[r2SCAN0] Li2HfO3 [C2/c]: atomic volume = 9.8 A^3/atom
[r²SCAN] Cu2Cr3SbS8 [R-3m]: atomic volume = 18.0 A^3/atom
[r2SCAN+U] Fe(BF4)F [C2/c]: atomic volume = 13.1 A^3/atom
[rev-vdW-DF2] Ra3Au2O4Br2 [I4/mmm]: atomic volume = 21.9 A^3/atom
[r²SCAN] ScCo4As2 [P4_2/mnm]: atomic volume = 13.4 A^3/atom
[r²SCAN] NaMg2GaS4 [I-42m]: atomic volume = 22.8 A^3/atom
[r2SCAN+U] Na4Cr3F12 [P4_2/n]: atomic volume = 12.6 A^3/atom
[PBE] Cs3K2NaSb2 [P3m1]: atomic volume = 48.0 A^3/atom